- non-crystalline Ta0.74Si0.26O2.37: r2SCAN+rVV10 (remark: a learned potential made the glass; this method failed its lab check; its conductivities tend to be low) Allen-Feldman thermal conductivity at 300 K 0.588 W/(m K), thermal diffusivity at 300 K 0.304 mm²/s
- non-crystalline Al0.44Si0.42Y0.14O1.71: r²SCAN (remark: a learned potential made the glass) formation energy -3.128 eV/atom
- amorphous As23Ge5Se72: r2SCAN+rVV10 (remark: a learned potential made the glass; this method failed its lab check; its conductivities tend to be low) Allen-Feldman thermal conductivity (100 K) 0.133 W/(m K), Allen-Feldman thermal conductivity (150 K) 0.141 W/(m K), Allen-Feldman thermal conductivity (200 K) 0.144 W/(m K), Allen-Feldman thermal conductivity (250 K) 0.146 W/(m K), Allen-Feldman thermal conductivity (400 K) 0.148 W/(m K), Allen-Feldman thermal conductivity (500 K) 0.148 W/(m K)
- non-crystalline Hf0.68Nb0.21Bi0.11O2.05: r2SCAN with HSE06's shift (remark: a learned potential made the glass) calculated Tauc gap 4.339 eV, refractive index at 633 nm 2.137